{"formula": "Ba3HfS5", "sg": "P4/mmm", "xc": "an independent-particle absorption spectrum (r²SCAN+rVV10, shifted to HSE06's gap)", "optical birefringence at 589 nm": 0.087, "n(589 nm)": 2.57, "computed absorption onset relative to the band gap [eV]": 0.37}
{"formula": "Sr3ScSbSe3", "sg": "P4/mmm", "xc": "an independent-particle absorption spectrum (r²SCAN+rVV10, shifted to HSE06's gap)", "optical birefringence at 589 nm": 0.005, "n(589 nm)": 2.92, "computed absorption onset relative to the band gap [eV]": 0.00}
{"formula": "AuSbTe", "sg": "C2/c", "case": "gap: own, wavelength: 589, thickness: 500", "xc": "r²SCAN", "optical birefringence at 589 nm": 0.765}
{"formula": "β-Sb2O3", "xc": "an independent-particle absorption spectrum (r²SCAN, shifted to HSE06's gap)", "optical birefringence at 589 nm": 0.177, "n(589 nm)": 2.25, "computed absorption onset relative to the band gap [eV]": 0.23, "measured": "size of the birefringence 0.17 (valentinite, single crystal), refractive index 2.35 (valentinite, at 589 nm, anisotropic crystal)"}
{"formula": "Ca2NBr", "sg": "R-3m", "xc": "an independent-particle absorption spectrum (r²SCAN, shifted to HSE06's gap)", "optical birefringence at 589 nm": 0.030, "n(589 nm)": 2.18, "computed absorption onset relative to the band gap [eV]": 0.02}
{"formula": "Sr4SbBr5", "sg": "Immm", "xc": "an independent-particle absorption spectrum (r²SCAN+rVV10, shifted to HSE06's gap)", "optical birefringence at 589 nm": 0.491, "n(589 nm)": 2.31, "computed absorption onset relative to the band gap [eV]": 0.02}
{"formula": "SiICl", "sg": "C2/m", "xc": "an independent-particle absorption spectrum (r²SCAN+rVV10, shifted to HSE06's gap)", "optical birefringence at 589 nm": 0.787, "n(589 nm)": 2.36, "computed absorption onset relative to the band gap [eV]": 0.11}
{"formula": "SnWO3F2", "sg": "P1", "xc": "an independent-particle absorption spectrum (r²SCAN, shifted to HSE06's gap)", "optical birefringence at 589 nm": 0.162, "n(589 nm)": 2.10, "computed absorption onset relative to the band gap [eV]": 0.49}
{"formula": "Nb3O7F", "sg": "Cmm2", "xc": "an independent-particle absorption spectrum (r²SCAN, shifted to HSE06's gap)", "optical birefringence at 589 nm": 0.137, "n(589 nm)": 2.18, "computed absorption onset relative to the band gap [eV]": 1.04}
{"formula": "triclinic Sn2P2O7", "xc": "an independent-particle absorption spectrum (r²SCAN, shifted to HSE06's gap)", "optical birefringence at 589 nm": 0.056, "n(589 nm)": 1.84, "computed absorption onset relative to the band gap [eV]": 0.34}
{"formula": "LiTcO2F4", "sg": "P-42_1m", "xc": "an independent-particle absorption spectrum (r²SCAN+rVV10, shifted to HSE06's gap)", "optical birefringence at 589 nm": 0.036, "n(589 nm)": 1.98, "computed absorption onset relative to the band gap [eV]": 0.05}
{"formula": "2H-SiC", "sg": "P63mc", "xc": "an independent-particle absorption spectrum (r²SCAN+rVV10, shifted to HSE06's gap)", "optical birefringence at 589 nm": 0.065, "n(589 nm)": 2.57, "computed absorption onset relative to the band gap [eV]": 2.56, "measured": "refractive index 2.6686 (2H, at 500 nm); SiC (moissanite, P63mc): size of the birefringence 0.043 (synthetic)"}
{"formula": "Cs2PdI4", "sg": "P4/mmm", "xc": "an independent-particle absorption spectrum (r²SCAN+rVV10, shifted to HSE06's gap)", "optical birefringence at 589 nm": 0.419, "n(589 nm)": 2.04, "computed absorption onset relative to the band gap [eV]": 0.85}
{"formula": "Cs2SbF7", "sg": "Fm-3m", "case": "gap: own, wavelength: 589, thickness: 500", "xc": "r²SCAN", "optical birefringence at 589 nm": 0.000}
{"formula": "Ca2Al3O6", "sg": "I-43m", "xc": "an independent-particle absorption spectrum (r²SCAN, shifted to HSE06's gap)", "optical birefringence at 589 nm": 0.000, "n(589 nm)": 2.94, "computed absorption onset relative to the band gap [eV]": 0.21}
{"formula": "LiYS2", "sg": "R-3m", "xc": "an independent-particle absorption spectrum (r²SCAN, shifted to HSE06's gap)", "optical birefringence at 589 nm": 0.102, "n(589 nm)": 2.41, "computed absorption onset relative to the band gap [eV]": 1.11}
{"formula": "rock-salt BaO", "xc": "an independent-particle absorption spectrum (r²SCAN, shifted to HSE06's gap)", "optical birefringence at 589 nm": 0.000, "n(589 nm)": 1.97, "computed absorption onset relative to the band gap [eV]": 0.24, "measured": "refractive index 1.98 (at 589.3 nm, 293 K)"}
{"formula": "BaSi2Se5", "sg": "Fd-3m", "xc": "an independent-particle absorption spectrum (r²SCAN+rVV10, shifted to HSE06's gap)", "optical birefringence at 589 nm": 0.000}
{"formula": "K4NbSe4F", "sg": "P-43m", "xc": "an independent-particle absorption spectrum (r²SCAN, shifted to HSE06's gap)", "optical birefringence at 589 nm": 0.000, "n(589 nm)": 2.16, "computed absorption onset relative to the band gap [eV]": 0.13}
{"formula": "α-GeS", "xc": "an independent-particle absorption spectrum (r²SCAN+rVV10, shifted to HSE06's gap)", "optical birefringence at 589 nm": 0.202, "n(589 nm)": 3.74, "computed absorption onset relative to the band gap [eV]": 0.68, "measured": "refractive index 3.48 (at 589 nm)"}
{"formula": "RbNaO", "sg": "P4/nmm", "xc": "an independent-particle absorption spectrum (r²SCAN+rVV10, shifted to HSE06's gap)", "optical birefringence at 589 nm": 0.025, "n(589 nm)": 1.78, "computed absorption onset relative to the band gap [eV]": 0.14}
{"formula": "KIBr2", "sg": "P4/mmm", "xc": "an independent-particle absorption spectrum (r²SCAN+rVV10, shifted to HSE06's gap)", "optical birefringence at 589 nm": 1.770, "computed absorption onset relative to the band gap [eV]": 1.32}
{"formula": "SnWO4", "sg": "I4_1/a", "xc": "an independent-particle absorption spectrum (r²SCAN, shifted to HSE06's gap)", "optical birefringence at 589 nm": 0.178, "n(589 nm)": 2.47, "computed absorption onset relative to the band gap [eV]": 0.17}
{"formula": "AgI3", "sg": "C2", "xc": "an independent-particle absorption spectrum (r²SCAN+rVV10, shifted to HSE06's gap)", "optical birefringence at 589 nm": 4.665, "computed absorption onset relative to the band gap [eV]": 0.06}